{"formula": "Hg2Zn4S3Se3", "sg": "P3m1", "case": "Cd substituting for Hg (site 2 of 2), 1 in 8", "xc": "HSE06", "ΔE_sub [eV]": -1.04}
{"formula": "PtPdNi3 intermetallic", "sg": "C2/m", "case": "neutral antisite palladium on the nickel sublattice (next to 10 Ni and 2 Pt), 30-atom supercell, elemental reference states", "xc": "LDA", "remark": "doubtful: it includes the strain energy of another functional's geometry", "E_form [eV]": -0.13}
{"formula": "TiTaNbRu3 intermetallic", "sg": "P4mm", "case": "(110) surface plane, 8.6 Å thick film", "xc": "PBEsol", "WF [eV]": 4.72}
{"formula": "ordered W0.75Mo0.25C", "sg": "P-6m2", "xc": "r2SCAN", "D(E) averaged from about 0.2 eV below to about 0.2 eV above EF [states/eV per atom]": 0.152}
{"formula": "Cu3AsSe4", "sg": "P-43m", "case": "substitutional silicon on the arsenic site, 1-in-8 replacement", "xc": "r²SCAN+SOC", "remark": "doubtful: it includes the strain energy of another functional's geometry", "ΔE_sub [eV]": -1.27}
{"formula": "Ti4TaRu", "sg": "C2/m", "case": "(010) surface, 4.5 Å film", "xc": "r²SCAN+D3(BJ)+SOC", "WF [eV]": 4.27}
{"formula": "yttrium iron oxide YFe2O4", "sg": "C2/m", "case": "neutral iron interstitial, calculated in a cell of 28 atoms", "xc": "mBEEF", "net μ_spin per cell [Bohr magnetons]": 4, "largest local magnetic moment (spin contribution) [Bohr magnetons]": 3.808}
{"formula": "beryllium mercury telluride BeHg5Te6", "sg": "Cm", "case": "(010) surface plane, 20.2 Å thick film", "xc": "BLYP", "remark": "doubtful: it includes the strain energy of another functional's geometry", "specific surface energy [J/m²]": 0.00}
{"formula": "zinc-blende magnesium selenide", "case": "substitutional chromium on the magnesium site, with 12.5% chromium", "xc": "PBEsol+DMFT", "largest lasting magnetic moment of any d shell in the paramagnetic regime [Bohr magnetons]": 3.919, "highest instantaneous on-site magnetic moment of the d electrons [Bohr magnetons]": 3.975}
{"formula": "ordered Cd0.5Hg0.5S(100)", "sg": "Pna2_1", "case": "7.2 Å thick film", "xc": "sX-LDA", "calculated energy band gap [eV]": 1.80}
{"formula": "VFe2Pd2Pt4 intermetallic", "sg": "Cm", "xc": "r2SCAN", "remark": "doubtful", "net magnetic moment μ [μB per atom]": 0.68}
{"formula": "HfPd14Ag intermetallic", "sg": "P4/mmm", "case": "neutral palladium vacancy (site 5 of 5), 32-atom supercell, elemental reference states", "xc": "MACE-MPA-0 (machine-learned potential)", "E_form [eV]": 1.38}